1. monoclinic ZrO2 [P21/c], Ge on Zr's site next to Sc on Zr's site, charge 0, spin 1/2, about C1 symmetry, nucleus: Zr with 7 O at 2.04 to 2.29 Å, 6.73 Å from the atom with the most spin: PBEsol on HSE06 geometries (remark: a lower, rearranged state exists; the isotropic part lacks core polarization) ⁹¹Zr anisotropic hyperfine coupling constant b (A∥ = a + 2b) -0.38 MHz